With r2SCAN, we obtain for Pd2CuGa (P4/mmm) a volume of 13.7 Å³/atom.